{"compound": "Zr6AlSiC4", "space_group": "P-6m2, hexagonal", "method": "r2SCAN meta-GGA", "remark": "doubtful: it includes the strain energy of another functional's geometry", "ΔHf [eV per atom]": -0.9}
{"compound": "HfWO4", "space_group": "C2/m, monoclinic", "method": "r2SCAN meta-GGA", "remark": "doubtful: it includes the strain energy of another functional's geometry", "ΔHf [eV per atom]": -2.7}
{"compound": "HfZrPd2Al2", "space_group": "P-62m", "method": "DFT (PBEsol)", "ΔHf [eV per atom]": -0.8}
{"compound": "K4ZnP2", "space_group": "C222_1, orthorhombic", "method": "WC", "ΔHf [eV per atom]": -0.4}
{"compound": "Ca3Mn2O8", "space_group": "R-3m, rhombohedral", "method": "r2SCAN meta-GGA", "ΔHf [eV per atom]": -2.5}
{"compound": "AuIn3", "space_group": "I4/mmm, tetragonal", "method": "PET-OMat-S (machine-learned potential)", "ΔHf [eV per atom]": 0.0}
{"compound": "B4N3P", "space_group": "Pmm2, orthorhombic", "method": "PBE+D3(BJ)", "ΔHf [eV per atom]": -0.5}
{"compound": "Ti2PtPdSi4", "space_group": "Pm", "method": "r2SCAN+rVV10", "remark": "doubtful: it includes the strain energy of another functional's geometry", "ΔHf [eV per atom]": -0.5}